DFT results

Y12MgCo6 (space group Im-3, no. 204) was studied in DFT (r2SCAN), where its 4d-projected electron count per Y site in the occupied bands equals 2.1, its barycentre of the filled part of the Y 4d band referenced to the Fermi energy equals -1.40 eV, its 3d-projected electron count per Co site in the occupied bands equals 7.9 and its barycentre of the filled part of the Co 3d band referenced to the Fermi energy equals -1.80 eV.
Within DFT (r2SCAN), BaN2F (space group Pmmn, no. 59) is found to have a total solar absorptance of an opaque surface of 70 %, a T_vis of a 10 nm film of 100 %, a hyperbolic spectral bandwidth Δ(ħω) of 0.12 eV and a ⟨ε_2^inter⟩ (800–2500 nm) of 7.9.
Ca6AsP2Cl3 (space group C2/m, no. 12) was studied in r²SCAN+rVV10, where its ΔE(VB1–VB2) equals 0.00 eV.
Within DFT (r2SCAN), ThCr2Si2-type LaPd2As2 is found to have an interband ε_2 at 3 eV of 9.5 and an interband ε_2 at 5 eV of 7.7.
Within r²SCAN+rVV10, P2Te (space group C2/m, no. 12) is found to have a bulk modulus B of 31 GPa.
Within r²SCAN+U, SrAmHfTiO6 (space group F-43m, no. 216) is found to have a computed band gap in the semiconducting spin channel of 3.49 eV.
Within r²SCAN+U+rVV10, nchwaningite (Mn2SiO3(OH)2·H2O) is found to have a m_h* along c of 25 mₑ and an a-axis hole mass m_h,a of 40 mₑ.
Within DFT (r2SCAN), KNa3Pa4O12 (space group Im-3, no. 204) is found to have a mean atoms-in-molecules (AIM) basin volume for K of 17.2 Å^3, a mean atoms-in-molecules (AIM) basin volume for Na of 9.0 Å^3, a mean atoms-in-molecules (AIM) basin volume for Pa of 15.8 Å^3 and a mean atoms-in-molecules (AIM) basin volume for O of 16.0 Å^3.
Within DFT (r2SCAN), ScZr2Zn (space group Immm, no. 71) is found to have a NN Zr–Zn separation of 2.82 angstrom and a NN Sc–Zn separation of 2.94 angstrom.
Within DFT (r2SCAN), CsLiAc2O4 (space group Cmcm) is found to have a heat of formation of -2.9 eV/atom.
BaFe2Nb4O14 (space group P-1, no. 2) was studied in r²SCAN+U, where its 2p-projected electron count per O site in the occupied bands equals 4.9 and its occupied O 2p band centre relative to the VBM equals -2.17 eV.
Sc4Rh2AuIn (space group R-3m, no. 166) was studied in DFT (r2SCAN), where its optical dielectric constant (real part, 633 nm) equals -0.24 and its optical dielectric constant (imaginary part, 633 nm) equals 6.5.